Computed values

r²SCAN run on K1 Se3 Tl1 (space group Cmc2_1, #36) finished: hole effective mass m_h* harmonically averaged over directions = 0.929 m_e
r²SCAN run on Cl1 Cs1 F6 (space group R-3m, #166), uniaxially strained by -2% along [11-20] finished: static ε_r = 7.5
HSE run on Be2 Ge2 P3 Sb1 (space group C2, #5) finished: unit cell dimension a = 11.94 angstrom, lattice constant b = 5.344 angstrom, cell parameter along the c axis = 5.348 angstrom, mass density = 4.108 g/cm3, mean nearest-neighbour (NN) spacing = 2.242 angstrom, conventional unit cell angle β = 116.5 °
DD-r²SCANH run on ordered Al0.5In0.5O (space group I4mm, #107), uniaxially strained by -1% along [110] finished: computed energy band gap = 4.21 eV